According to r²SCAN, orthorhombic CaNbO3 has a resistivity times mean free path along worst axis of 15.8 ×10⁻¹⁶ Ω m². According to r²SCAN, NaNbS6 (Cc) has a bulk modulus of 24 GPa. According to r2SCAN+U, Cs4UBr7 (C2/m) has a formation energy of -2.0 eV per atom. According to r²SCAN, Ag4BiSb (F-43m) has an absorption of a small sphere in water (400 to 700 nm) of 14 μm²/μm³ and an absorption of a small sphere in water (700 to 1350 nm) of 4.2 μm²/μm³. At the r²SCAN level, the 99Ru Mössbauer effect in LaRuO4F (C2/m) shows an isomer shift against Ru metal (Ru) of 0.44 mm/s, a quadrupole coupling (Ru) of 0.09 mm/s, a field gradient Vzz (Ru) of 1.16 ×10²¹ V/m² and a field gradient's asymmetry (Ru) of 0.87. At the r2SCAN+rVV10 level, AcAgS2 (P-421m) shows an electron density of states mass of 0.32 m_e, an effective density of conduction states at 300 K of 4.5e+18 per cm³, a distance to the next conduction band of 0.83 eV, a hole mass of 1.0 m_e, a hole density of states mass of 1.0 m_e and an effective density of valence states at 300 K of 2.7e+19 per cm³. According to r²SCAN, LaPd4Ag2 (I4/mmm) has a colour CIELAB (L*) of 76, a colour CIELAB (a*) of 1, a colour CIELAB (b*) of 1 and a colour CIELAB (C*) of 1. At the r²SCAN level, Mg2Ag5Ga5 (C2/m) shows a plasma frequency of 6.77 eV, a rms Fermi velocity of 9.71 ×10⁵ m/s, a resistivity times mean free path of 11.1 ×10⁻¹⁶ Ω m², a lowest plasma frequency of 6.14 eV, a highest plasma frequency of 7.25 eV and a resistivity times mean free path along best axis of 10.3 ×10⁻¹⁶ Ω m².